Zr3Zn3O (Fd-3m) | r²SCAN | largest atom-resolved magnetic moment: 0.04 μB | μ_0M_s: 0.03 T | magnitude of the spin polarisation P at the Fermi energy: 10 %